| Compound | Space group | System | Method | Remark | Mean electron effective mass [electron masses] |
|---|---|---|---|---|---|
| monoclinic BiSb3SeTe5 | Cm | 2D sheet, 2 monolayers | DFT (LDA) | - | 0.09 |
| Fr3KBr2Cl2 | Cmmm | - | MS0 | - | 0.39 |
| hexagonal MoZnN2 | P63/mmc | - | HISS | - | 0.51 |
| monoclinic RhTeCl | C2/m | 2D sheet, 3 monolayers | r2SCAN+D3(BJ) | doubtful | 0.64 |
| monoclinic PbHfCa2O6 | P21/c | - | DFT (r2SCAN) | - | 0.57 |
| InGaS3 | Cmc21 | - | rev-vdW-DF2 | - | 0.19 |
| monoclinic Sr5S4Se | C2/m | - | DFT (r2SCAN) | doubtful | 0.41 |
| tetragonal Pb2Ca2Te3S | I4/mmm | - | DFT (PBEsol) | - | 0.13 |
| rhombohedral CdRb4P2 | R-3m | - | r2SCAN+D3(BJ) | - | 0.28 |
| orthorhombic LaAt3 | Cmcm | 2D sheet, 1-layer-thick film | rVV10 | - | 1.70 |
| rhombohedral Ge6SnSe8 | R-3 | - | r2SCAN+rVV10 | - | 0.68 |
| monoclinic Pt3SeS5 | Cm | - | HSE06+D3 | doubtful | 0.30 |
| CuAl2AsSe2 | I-4m2 | - | DFT (PBEsol) | - | 0.13 |
| BeCdSn2P4 | I-4 | - | MS2 | doubtful | 0.15 |
| monoclinic Bi4TeSe5 | Cm | - | r2SCAN+D3(BJ) | - | 0.15 |
| triclinic Ge3Se2O4 | P1 | - | DFT (r2SCAN) | - | 0.36 |